- WMoSe$_3$S [No. 187], holes: HSE06+SOC maximum S²σ/τ at 300 K for abs(S) ≥ 100 μV/K 2.2 ×10¹⁰ W/(m K² s), maximum S²σ/τ at 600 K for abs(S) ≥ 100 μV/K 8.2 ×10¹⁰ W/(m K² s), maximum S²σ/τ at 900 K for abs(S) ≥ 100 μV/K 22 ×10¹⁰ W/(m K² s)
- calcium magnesium oxide [No. 62], n-type carriers: HSE06+SOC maximum S²σ/τ at 600 K for abs(S) ≥ 100 μV/K 7.7 ×10¹⁰ W/(m K² s)
- cesium difluorophosphate [No. 62], holes: r²SCAN+SOC (remark: The holes are so heavy that they may hop rather than move in bands, which the calculation assumes) peak relaxation-time-normalized power factor at 300 K 3.5 ×10¹⁰ W/(m K² s), peak relaxation-time-normalized power factor at 600 K 2.7 ×10¹⁰ W/(m K² s), peak relaxation-time-normalized power factor at 900 K 2.2 ×10¹⁰ W/(m K² s)
- C$_4$H$_6$ClCuN$_{10}$ [No. 13], holes: r²SCAN+SOC (remark: The undoped crystal's own electrons and holes change the coefficient by 10 μV/K or more up to 10¹⁸ per cm³ at 300 K, up to 10²⁰ at 600 K and up to 10²⁰ at 900 K, and the second set's often at heavier doping and lower temperature too. Those values hang on the gap, and on giving electrons and holes the same relaxation time. r2SCAN usually makes a gap too narrow; The holes are so heavy that they may hop rather than move in bands, which the calculation assumes) peak relaxation-time-normalized power factor at 900 K 9.5 ×10¹⁰ W/(m K² s)